RbK5P2 (P3m1), -0.75% biaxial strain in the (0001) plane by HSE06 → calculated min. direct gap 0.873 eV, energy difference ΔE with respect to the unstrained lattice 0.492 meV per atom, ⟨σ∥⟩ (tension positive) -0.295 GPa